First-principles data

Li3PSe4 (lithium tetraselenophosphate) (P-43m, cubic) | DFT-HSE06 | mass density: 2.453 g/cc | average nearest-neighbor distance: 2.350 Å | cell length a: 6.291 Å | average first-shell bond length around the Se site: 2.202 Å